Computed values

## CaHf₂O₅ (space group Cmcm, No. 63)
r²SCAN results
calculated bandgap energy: 5.39 eV

## ilmenite-type MnTiO₃
PBE results
G_Hill: 59.04 GPa
modulus of elasticity (Hill average): 157.6 GPa
elastic tensor component C11: 288.4 GPa
elastic tensor component C12: 145.8 GPa
elastic tensor component C13: 93.59 GPa
elastic tensor component C33: 216.9 GPa

## TaSi3C4 (space group P3m1)
PET-MAD-S 1.6 (machine-learned potential) results
remark: without LO-TO splitting
ω_max(Γ): 846 cm-1

## Ti3VO8 (space group C2/m), +1.5% uniaxial strain along [010]
SevenNet-0 (machine-learned potential) results
total energy per atom referenced to zero strain: 1.485 meV per atom
uniaxial stress σ (positive in tension): 2.941 GPa